ordered Sn0.75Ge0.25O2 (Cmmm), neutral H interstitial (H_i), supercell of 24 atoms by DFT-PBEsol → largest displacement magnitude among host-lattice atoms 0.328 Å
alpha-CsCl (Pm-3m), neutral F interstitial (F_i), supercell of 32 atoms by DFT-r2SCAN → largest displacement magnitude among host-lattice atoms 0.391 Å
body-centered cubic Au, neutral H interstitial (H_i), supercell of 32 atoms by DFT-PBE → largest displacement magnitude among host-lattice atoms 0.079 Å
SnHfS3Se (P3m1), neutral Se interstitial (Se_i), supercell of 24 atoms by PBE+D3(BJ) → largest displacement magnitude among host-lattice atoms 3.232 Å
ZrWC2 (R-3m), neutral O interstitial, 28-atom cell by DFT-PBEsol → largest displacement magnitude among host-lattice atoms 0.210 Å
AlGaIn2P4 (P3m1), neutral Ga interstitial (Ga_i), supercell of 32 atoms by DFT-PBEsol → largest displacement magnitude among host-lattice atoms 2.778 Å
Nb2TaC3 (P2/m), neutral H interstitial (H_i), supercell of 24 atoms by DFT-r2SCAN → largest displacement magnitude among host-lattice atoms 0.158 Å
La2O3 (C2/m), neutral La interstitial, under -2.4% of biaxial strain in the (10-10) plane, 30-atom cell by DFT (LDA) → largest displacement magnitude among host-lattice atoms 0.229 Å
Si4Ge3C (P-43m), neutral C interstitial, 32-atom cell by DFT-PBE → largest displacement magnitude among host-lattice atoms 0.697 Å
Mo3IrO8 (R-3), neutral O interstitial, 24-atom cell by DFT-PBE → largest displacement magnitude among host-lattice atoms 0.867 Å
AlBi2ScO6 (R3), neutral O vacancy (VO) (next to 1 Al), supercell of 30 atoms by DFT-PBE → largest displacement magnitude among host-lattice atoms 0.394 Å
AlIn2ScO6 (R3), neutral Li interstitial (Li_i), supercell of 40 atoms by DFT-PBEsol → largest displacement magnitude among host-lattice atoms 0.308 Å